Crystal  Space group  System  Functional  Remark  Result
SnSi$_5$C$_6$  R3  neutral vacancy on the silicon sublattice (site 3 of 3), periodic cell with 24 atoms  PBE+D3  doubtful: the moment doesn't fit the electron count, so bands are partly filled on this k-mesh  net spin moment of the cell 1.41 μB; largest spin moment on one atom 0.274 μB
InGaAl2O6  Cm  Co substituting for Al (6-fold site), 1 in 6  GGA-PBEsol  doubtful  net spin moment of the cell 3.999 μB; largest spin moment on one atom 2.909 μB
Li$_2$BiNbO$_6$  R$\bar{3}$  tin at the niobium position, 1-in-4 replacement  r²SCAN  -  net spin moment of the cell 1 μB; largest spin moment on one atom 0.089 μB
MoSeTe  P$\bar{3}$m1  neutral vacancy on the tellurium sublattice, periodic cell with 24 atoms  LDA  doubtful  net spin moment of the cell 0.125 μB; largest spin moment on one atom 0.031 μB
ordered WS$_{0.5}$Se$_{1.5}$  P3m1  neutral vacancy on the tungsten sublattice (next to 6 Se), periodic cell with 24 atoms  r²SCAN  doubtful: the moment doesn't fit the electron count, so bands are partly filled on this k-mesh  net spin moment of the cell 0.753 μB; largest spin moment on one atom 0.168 μB
α-cristobalite SiO$_2$  -  neutral vacancy on the silicon sublattice, periodic cell with 24 atoms  PBE+D4  -  net spin moment of the cell 4 μB; largest spin moment on one atom 0.936 μB
HfGe2N4  R3m  neutral Hf vacancy (4-fold site), 28-atom cell  GGA-PBEsol  doubtful: the moment doesn't fit the electron count, so bands are partly filled on this k-mesh  net spin moment of the cell 2.157 μB; largest spin moment on one atom 0.248 μB
Sn3S5Se  P3m1  Sb substituting for S (site 3 of 5), 5% Sb  PBE+D3(BJ)  doubtful  net spin moment of the cell 0.119 μB; largest spin moment on one atom 0.020 μB
MgCdPI  P3m1  neutral phosphorus-on-iodine antisite defect, -1% biaxial strain in the (0001) plane of the ordered structure, 36-atom supercell  GGA-PBE  doubtful: the moment doesn't fit the electron count, so bands are partly filled on this k-mesh  net spin moment of the cell 0.916 μB; largest spin moment on one atom 0.066 μB
ordered Si$_{2.25}$Ge$_{0.75}$N$_4$  P1  neutral vacancy on the nitrogen sublattice (site 8 of 16), periodic cell with 28 atoms  GGA-PBE  -  net spin moment of the cell 1 μB; largest spin moment on one atom 0.162 μB
K$_2$GeF$_6$  P$\bar{3}$  neutral fluorine self-interstitial, periodic cell with 27 atoms  GGA-PBEsol  -  net spin moment of the cell 1 μB; largest spin moment on one atom 0.475 μB
ordered W$_{0.25}$Mo$_{0.75}$Se$_2$  P$\bar{6}$m2  neutral fluorine in an interstitial position, periodic cell with 36 atoms  LDA  doubtful  net spin moment of the cell 0.002 μB; largest spin moment on one atom 0.001 μB
MnS  R$\bar{3}$m  copper at the manganese position, 1-in-14 replacement  RPBE  -  net spin moment of the cell 4 μB; largest spin moment on one atom 4.085 μB
MnPd$_2$Li  Fm$\bar{3}$m  neutral vacancy on the lithium sublattice, periodic cell with 32 atoms  GGA-PBEsol  doubtful  net spin moment of the cell 35.66 μB
ordered Ge$_{1.5}$Si$_{1.5}$N$_4$  P$\bar{6}$  aluminum at the germanium position, 1-in-6 replacement  GGA-PBE  doubtful: the moment doesn't fit the electron count, so bands are partly filled on this k-mesh  net spin moment of the cell 0.852 μB; largest spin moment on one atom 0.183 μB
TaCl$_2$I$_2$  Immm  neutral vacancy on the iodine sublattice (site 2 of 2), periodic cell with 30 atoms  r²SCAN+D3(BJ)  -  net spin moment of the cell 1 μB; largest spin moment on one atom 0.238 μB
MgCd$_2$ZnO$_4$  Amm2  neutral vacancy on the magnesium sublattice, periodic cell with 32 atoms  GGA-PBEsol  doubtful: the moment doesn't fit the electron count, so bands are partly filled on this k-mesh  net spin moment of the cell 1.843 μB; largest spin moment on one atom 0.357 μB
Al$_2$GaP$_2$As  Imm2  neutral gallium-on-arsenic antisite defect, periodic cell with 30 atoms  PBE+D3  doubtful: the moment doesn't fit the electron count, so bands are partly filled on this k-mesh  net spin moment of the cell 0.649 μB; largest spin moment on one atom 0.071 μB
TaNbO$_5$  Pm  nitrogen at the oxygen position (site 3 of 5), 20% N doping  mBJ  -  net spin moment of the cell 1 μB; largest spin moment on one atom 0.586 μB
Mg$_4$SnSiO$_8$  F$\bar{4}$3m  neutral vacancy on the magnesium sublattice, periodic cell with 28 atoms  GGA-PBE  -  net spin moment of the cell 2 μB; largest spin moment on one atom 0.303 μB
AlGaPAs  Pmm2  neutral As vacancy, 32-atom cell  RPBE  doubtful: the moment doesn't fit the electron count, so bands are partly filled on this k-mesh  net spin moment of the cell 0.808 μB; largest spin moment on one atom 0.047 μB
rutile-type ZrO$_2$  P4$_2$/mnm  bismuth at the zirconium position, 1-in-8 replacement  r²SCAN  doubtful  net spin moment of the cell 0.500 μB; largest spin moment on one atom 0.065 μB
WMoSe$_3$Te  P3m1  antimony at the molybdenum position, 1-in-4 replacement  PBE+D3(BJ)  doubtful  net spin moment of the cell 0.186 μB; largest spin moment on one atom 0.045 μB
HfSnO$_4$  I4$_1$md  nitrogen at the oxygen position (next to 2 Hf and 1 Sn), 6.25% N doping  AM05  -  net spin moment of the cell 1 μB; largest spin moment on one atom 0.806 μB